Mn in place of one Ir atom 3.8 Å below the Ir(100) surface by BEEF-vdW on rescaled rev-vdW-DF2 geometries (remark: the same calculation in rev-vdW-DF2 missed its lab check on pure metals; the real surface reconstructs, unlike this one) → E_sub (vs. free Mn atom and solid Ir) -3.84 eV
substitutional N on one Si site 4.4 Å below the Si-terminated C54-TiSi2(111) surface, axes a < b < c, N relaxes off the site by RPBE on rescaled rev-vdW-DF2 geometries (remark: the same calculation in rev-vdW-DF2 missed its lab check on pure metals; the clean surface is partly reconstructed; metastable, as a structure with a displaced host atom lies lower) → substitution energy of N for Si (N referenced to gas-phase NH3 minus 3/2 H2, Si to solid Si) 2.86 eV
Ti in place of one Si atom 1.5 Å below the Si-terminated IrSi(011) surface, axes b < a < c by RPBE on rescaled rev-vdW-DF2 geometries (remark: the same calculation in rev-vdW-DF2 missed its lab check on pure metals; a whole plane shifted sideways, so it may depend on the slab's size) → E_f(Ti_Si) with respect to solid Ti and Si 0.38 eV
ZrSi2(021) slab with one B atom substituted at the Zr site 1.1 Å below its Si-terminated surface, axes c < a < b, B relaxes off the site by rev-vdW-DF2 (remark: this method missed its lab check on pure metals; metastable, as a structure with a displaced host atom lies over 1 eV lower) → substitution energy of B for Zr (B referenced to gas-phase BH3 minus 3/2 H2, Zr to solid Zr) 3.43 eV
single O-for-Si substitution 4.4 Å under the mixed Co–Si termination of CoSi(100), O relaxes off the site by r2SCAN+rVV10 on rescaled rev-vdW-DF2 geometries (remark: the same calculation in rev-vdW-DF2 missed its lab check on pure metals; the slab may have a lower magnetic state; the clean slab may be magnetic) → formation energy of substitutional O on the Si site relative to H2O(g) − H2(g) and Si(s) 4.12 eV
one Al dopant at a first-layer Rh lattice site of the Rh(110) slab by RPBE on rescaled rev-vdW-DF2 geometries (remark: the same calculation in rev-vdW-DF2 missed its lab check on pure metals) → E_f(Al_Rh) with respect to solid Al and Rh -2.12 eV
single F-for-Si substitution 4.9 Å under the mixed Ni–Si termination of NiSi(111), axes b < a < c by rev-vdW-DF2 (remark: this method missed its lab check on pure metals) → substitutional formation energy E_f (μ_F from gaseous HF minus 1/2 H2, μ_Si from bulk solid Si) 2.71 eV
TaSi2(10-12) slab with one W atom substituted at the Ta site 0.8 Å below its Si-terminated surface by r2SCAN+rVV10 on rescaled rev-vdW-DF2 geometries (remark: the same calculation in rev-vdW-DF2 missed its lab check on pure metals) → E_f(W_Ta) with respect to solid W and Ta 0.45 eV, segregation energy ΔE_seg referenced to a like site 4.2 Å beneath the surface (negative values favour this site) -0.20 eV
single molybdenum atom substituted into the tungsten lattice 4.4 Å beneath the (110) face by RPBE on rescaled rev-vdW-DF2 geometries (remark: the same calculation in rev-vdW-DF2 missed its lab check on pure metals) → E_f(Mo_W) with respect to solid Mo and W -0.03 eV
one Ga dopant at a first-layer Ru lattice site of the Ru(10-10) slab by BEEF-vdW on rescaled rev-vdW-DF2 geometries (remark: the same calculation in rev-vdW-DF2 missed its lab check on pure metals) → substitution energy of Ga for Ru (Ga referenced to gas-phase GaH3 minus 3/2 H2, Ru to solid Ru) -3.00 eV, segregation energy ΔE_seg referenced to a like site 4.6 Å beneath the surface (negative values favour this site) -1.59 eV
NbSi2(10-12) slab with one Ta atom substituted at the Nb site 1.2 Å below its Si-terminated surface by rev-vdW-DF2 (remark: this method missed its lab check on pure metals) → E_f(Ta_Nb) with respect to solid Ta and Nb 0.25 eV, segregation energy ΔE_seg referenced to a like site 4.1 Å beneath the surface (negative values favour this site) 0.03 eV
Hf in place of one Ti atom 1.3 Å below the Al-terminated γ-TiAl(110) surface, indices of the four-atom cell by BEEF-vdW on rescaled rev-vdW-DF2 geometries (remark: the same calculation in rev-vdW-DF2 missed its lab check on pure metals) → E_f(Hf_Ti) with respect to solid Hf and Ti 0.16 eV, segregation energy ΔE_seg referenced to a like site 4.2 Å beneath the surface (negative values favour this site) -0.10 eV